First-principles data

crystal, space group, method, remark, result
rhombohedral Nb3Mo(PO4)6, "R3, No. 146", r2SCAN+U, -, C11 130 GPa; C12 29.6 GPa; C13 46.5 GPa; C33 68.8 GPa; C44 52.4 GPa; C14 -12.6 GPa
Ti3O5, P1, r2SCAN+U, -, C44 76.4 GPa; C55 71.1 GPa; C66 34.3 GPa; C14 -11.2 GPa; C15 5.2 GPa; C16 -3.0 GPa
triclinic K2Ni(H2P2O7)2·2H2O, "P-1, No. 2", r2SCAN+U, -, C44 13.4 GPa; C55 8.4 GPa; C66 9.6 GPa; C14 0.4 GPa; C15 3.0 GPa; C16 6.7 GPa
C10H10Br2N2O3, P-1, r2SCAN+rVV10, -, C44 5.8 GPa; C55 8.8 GPa; C66 4.3 GPa; C14 -4.0 GPa; C15 -9.2 GPa; C16 0.0 GPa
orthorhombic InAsS3, "Cmc2_1, No. 36", r2SCAN+rVV10, elastically unstable, C44 -6.7 GPa; C55 34.7 GPa; C66 16.6 GPa
tetragonal ZrPd2Cu intermetallic, "I4/mmm, No. 139", DFT (r2SCAN), -, C11 218 GPa; C12 155 GPa; C13 137 GPa; C33 252 GPa; C44 76.0 GPa; C66 103 GPa
Ca3Sn, P63/mmc, DFT (r2SCAN), -, C11 57.3 GPa; C12 17.3 GPa; C13 18.0 GPa; C33 71.1 GPa; C44 25.3 GPa
YMg2Ag, Cmcm, DFT (r2SCAN), -, C44 22.5 GPa; C55 51.9 GPa; C66 29.1 GPa